Crystal	Space group	Case	Functional	Remark	Result	lab value
LiNbO3	Pna21	+2.4% biaxial strain in the (001) plane	PBEsol	-	unit-cell edge length a 5.510 Å; b lattice parameter 5.262 Å; lattice parameter c 7.486 Å; ρ_calc 4.524 g/cm³; avg. NN distance rNN 1.934 Å; min. Li–1NN distance 2.023 Å	unstrained LiNbO3 (R3c): density = 4.7 g/cm³ (single crystal, Li-deficient)
rhombohedral CsKPtCl₃Br₃	R3m	-	r²SCAN	without LO-TO splitting	maximum zone-center phonon frequency (no LO-TO splitting) 315 cm^-1	-
tetragonal InGa₂As₂Sb	I4̄m2	applied [110]–[001] shear of +3.6%	PBEsol	-	avg. NN distance rNN 2.529 Å; min. Sb–1NN distance 2.609 Å; longest Sb bond length in the first coordination shell 2.634 Å	-
trigonal ordered Sn₁.₅Ge₀.₅C	P3m1	-1.2% equibiaxial strain in (0001)	PBEsol	-	atomic volume 19 Å³ per atom	-